First-principles data

SCAN predicts that Ga2AsBi (space group I-42d) (at 1.5 GPa) has a volume of 26.2 Å³ per atom.

MS2 predicts that NiAs-type ScTe (-1.6% [11-20] uniaxial strain) has a volume of 25.0 Å³ per atom.

r²SCAN gives Ca4Ni4Pb (space group C2/m) a volume of 21.6 Å³ per atom.

HSE06 predicts that Sc2TaCo (space group Imm2) (+2% (010) biaxial strain) has a volume of 18.7 Å³ per atom.